compound & space group & system & method & remark & ⁹¹Zr Fermi contact term A$_{iso}$ [MHz] \\
\hline
monoclinic ZrO2 & P21/c & Si on Zr's site next to Y on Zr's site, charge 0, spin 1/2, about C1 symmetry, nucleus: Zr with 7 O at 2.05 to 2.31 Å, 2.12 Å from the atom with the most spin & r2SCAN on HSE06 geometries & a lower, rearranged state exists; the isotropic part is numerically unsure by about 3 MHz; the isotropic part lacks core polarization; in a test radical the isotropic part was over 25% off the all-electron value & 16.9 \\